Calculated properties

compound & symmetry & case & method & remark & result \\
\hline
InGa2As3 & P63mc & - & GGA-PBE & - & atomic volume 25.7 Å^3/atom \\
In5GaSe6 & - & sheet, +2.4% biaxial strain in its plane & GGA-PBE & - & conduction band minimum below the vacuum level 4.77 eV \\
VSe2 & P-3m1 & - & DFT-LDA & doubtful & total magnetic moment per atom 0.00 Bohr magnetons per atom \\
AlSn & P63/mmc & - & DFT-LDA & - & atomic volume 23.0 Å^3/atom \\